First-principles data

At the MN12-SX level, double perovskite CoNbO6Sr2 (space group Fm-3m, No. 225) shows a calculated lowest direct band-gap energy E_dir of 4.239 eV.

According to SevenNet-l3i5 (machine-learned potential), LaNaO6Si2 (space group P4/mmm, No. 123) (remark: without LO-TO splitting) has a top zone-centre optical mode of 893 cm⁻¹.

According to DFT-PBEsol, EuNi4Sb2 (space group I4/mcm, No. 140) has a mass density of 9.289 g/cm3, a mean nearest-neighbour (NN) spacing of 2.580 angstrom, an a-axis length of 7.690 angstrom, a c lattice constant of 7.622 angstrom and a shortest interatomic distance involving Ni of 2.493 angstrom.

At the DFT (r2SCAN) level, BaTl2Se2O8 (space group R-3m) (+5.4% shear strain between [0001] and [11-20]) shows a conduction-band effective mass of 0.62 m0.

According to N12, Ba2ZnAl (space group Imm2) has a volume per atom of 30.9 Å³ per atom.

According to DFT (r2SCAN), Mn2Cu9Sb (space group P4/mmm) (on the lattice of Mn2Ni9Sb) has a magnetic moment of 0.69 μB per atom.

At the DFT (r2SCAN) level, Cu2GeTe3 (space group Cm) (Imm2 order) shows an a-axis length of 7.315 angstrom, a lattice constant b of 12.64 angstrom, a c lattice constant of 4.296 angstrom, a mass density of 6.014 g/cm3 and a mean nearest-neighbour (NN) spacing of 2.565 angstrom. In experiments on Cu2GeTe3 (phase not stated), the density is 5.92 g/cm³.

According to PET-OMat-S (machine-learned potential), HfO3Zn (space group R-3, No. 148) has a G_VRH of 29.24 GPa, an aggregate Young's modulus Y (VRH) of 82.47 GPa, an elastic tensor component C11 of 284.4 GPa, an elastic tensor component C12 of 153.5 GPa, an elastic tensor component C13 of 83.78 GPa and an elastic tensor component C33 of 205.8 GPa.

At the r2SCAN+rVV10 level, MnTe4Ti (space group P-3m1, No. 164) (-1.5% isotropic strain within the (0001) plane) shows a magnetic moment of 0.53 μB per atom.

At the DFT (r2SCAN) level, Pt8V (space group I4/mmm, No. 139) shows an optical reflectivity at a wavelength of 589 nm of 75.52 %, a RI at 589 nm of 2.606, a RI at 193 nm of 1.228 and an extinction coefficient k at 193 nm of 1.569.

According to MACE-MPA-0 (machine-learned potential), K4Ta3NbO12 (space group Im-3m) (-2% biaxial strain in the (111) plane) has a volume per atom of 12.8 Å³ per atom.

According to HSE06@PBE, cubic sodium tetraselenoantimonate (at 6 GPa) has a calculated band gap Eg of 1.54 eV.

According to r2SCAN+D3(BJ), Bi9Cd4Sr9 (space group Pbam, No. 55) has a volume per atom of 34.3 Å³ per atom.

At the DFT (r2SCAN) level, Ge2NiPtTi2 (space group R3m, No. 160) shows a hole effective mass (harmonic mean over directions) of 0.922 m0, a G_VRH of 76.09 GPa, an aggregate Young's modulus Y (VRH) of 197.3 GPa, an elastic tensor component C11 of 267.3 GPa and an elastic tensor component C12 of 112.4 GPa.

At the DFT (r2SCAN) level, AuBi2K5 (space group R-3m, No. 166) shows an elastic tensor component C33 of 41.83 GPa, an elastic tensor component C44 of 1.43 GPa and a νH of 0.355.

At the r2SCAN+D3(BJ) level, MoS6TaW (space group Cm, No. 8) shows a volume per atom of 18.2 Å³ per atom.